Simulation summary

Crystal & Space group & Case & Method & Result \\
\hline
PdNb₂S₆ & No. 12 & Cl replacing S (Cl_S) (site 1 of 3), 1 in 18 & r²SCAN & average DOS within approximately ±0.4 eV of the Fermi level 0.174 states/eV per atom \\
tetragonal Pt₃Al & No. 127 & Na replacing Pt (Na_Pt) (site 3 of 3), 4.17% Na & HSE & average DOS within approximately ±0.4 eV of the Fermi level 0.374 states/eV per atom \\
Ti₂WCuAl₈ & No. 38 & Si replacing Al (Si_Al) (next to 6 Al, 2 Cu, 2 Ti and 2 W), 1 in 24 & GGA-PBEsol & average DOS within approximately ±0.4 eV of the Fermi level 0.468 states/eV per atom \\
Sc₄RhZnGa₂ & No. 166 & neutral Ga antisite on the Rh site (Ga_Rh), 32-atom cell & HISS & average DOS within approximately ±0.4 eV of the Fermi level 0.342 states/eV per atom \\
ZrIr₂ & No. 141 & - & MGGAC & average DOS within approximately ±0.4 eV of the Fermi level 0.541 states/eV per atom \\
Ti₂FeIr₂PdAl₂ & No. 115 & In replacing Ir (In_Ir) (8-fold site), 1 in 8 & GGA-PBEsol & average DOS within approximately ±0.4 eV of the Fermi level 0.535 states/eV per atom; spin polarisation in the vicinity of the Fermi level 27.32 %; total magnetic moment per cell 2.322 Bohr magnetons; maximum atom-resolved spin moment 0.874 Bohr magnetons \\
Au2Bi3 & P63/mmc & In substituting for Au, 1 in 12 & r²SCAN & average DOS within approximately ±0.4 eV of the Fermi level 0.366 states/eV per atom \\
TiMo3S5Se3 & Cm & neutral S vacancy (site 4 of 5), 24-atom cell & r²SCAN+D3(BJ) & average DOS within approximately ±0.4 eV of the Fermi level 0.329 states/eV per atom \\
MgVGaO4 & Imma & neutral O interstitial, 28-atom cell & r²SCAN+D3(BJ) & average DOS within approximately ±0.4 eV of the Fermi level 0.109 states/eV per atom; spin polarisation in the vicinity of the Fermi level 99.13 %; total magnetic moment per cell 6 Bohr magnetons; maximum atom-resolved spin moment 1.642 Bohr magnetons \\
Li2ScMnSe4 & P2/m & Bi substituting for Se (next to 3 Li, 2 Mn and 1 Sc), 1 in 16 & r²SCAN & average DOS within approximately ±0.4 eV of the Fermi level 0.192 states/eV per atom; spin polarisation in the vicinity of the Fermi level 78.43 %; total magnetic moment per cell 15.01 Bohr magnetons; maximum atom-resolved spin moment 4.170 Bohr magnetons \\
PtAs & No. 164 & - & HSE & average DOS within approximately ±0.4 eV of the Fermi level 0.340 states/eV per atom \\
rock-salt HfN & No. 225 & Pt replacing Hf (Pt_Hf), 1 in 16 & optB86b-vdW & average DOS within approximately ±0.4 eV of the Fermi level 0.295 states/eV per atom \\
GdMn₄Cu₃O₁₂ & No. 204 & neutral Mn antisite on the Cu site (Mn_Cu), 40-atom cell & r²SCAN & average DOS within approximately ±0.4 eV of the Fermi level 0.223 states/eV per atom; spin polarisation in the vicinity of the Fermi level 20.31 %; total magnetic moment per cell 49.77 Bohr magnetons; maximum atom-resolved spin moment 6.968 Bohr magnetons \\
LaAg5 & F-43m & - & r²SCAN & average DOS within approximately ±0.4 eV of the Fermi level 0.488 states/eV per atom \\
NbO & Pm-3m & - & HSE & average DOS within approximately ±0.4 eV of the Fermi level 0.260 states/eV per atom \\
Ta₇Mo & No. 229 & - & r²SCAN & average DOS within approximately ±0.4 eV of the Fermi level 1.161 states/eV per atom \\
Zr₂Ti₃NbN₆ & No. 6 & neutral Zr antisite on the Ti site (Zr_Ti) (site 2 of 3), 24-atom cell & WC & average DOS within approximately ±0.4 eV of the Fermi level 0.370 states/eV per atom \\
Nb₁₀Si₆C & No. 162 & neutral Si antisite on the Nb site (Si_Nb) (site 1 of 3), 34-atom cell & r²SCAN+D3(BJ) & average DOS within approximately ±0.4 eV of the Fermi level 0.426 states/eV per atom \\
Ca2Ir2GaSi & P4mm & neutral H interstitial, 24-atom cell & LDA & average DOS within approximately ±0.4 eV of the Fermi level 0.363 states/eV per atom \\
Co₄Ni₃Ag & No. 115 & Au replacing Co (Au_Co) (site 3 of 3), 1 in 16 & r²SCAN & average DOS within approximately ±0.4 eV of the Fermi level 0.893 states/eV per atom; spin polarisation in the vicinity of the Fermi level -68.92 %; total magnetic moment per cell 35.45 Bohr magnetons; maximum atom-resolved spin moment 2.009 Bohr magnetons \\
Cr3Si-type Nb₃Al & - & Ag replacing Al (Ag_Al), 1 in 8 & TM & average DOS within approximately ±0.4 eV of the Fermi level 1.225 states/eV per atom \\
ordered Y₂Si₀.₅Ge₀.₅S & No. 119 & - & HSEsol & average DOS within approximately ±0.4 eV of the Fermi level 0.152 states/eV per atom \\
Co2Si & Pnma & Fe substituting for Si, 25% Fe & HISS & average DOS within approximately ±0.4 eV of the Fermi level 0.179 states/eV per atom; spin polarisation in the vicinity of the Fermi level 11.56 %; total magnetic moment per cell 14.85 Bohr magnetons; maximum atom-resolved spin moment 3.255 Bohr magnetons \\
Ca₄SnP & No. 123 & In replacing Sn (In_Sn), 1 in 4 & r²SCAN+SOC & average DOS within approximately ±0.4 eV of the Fermi level 0.350 states/eV per atom \\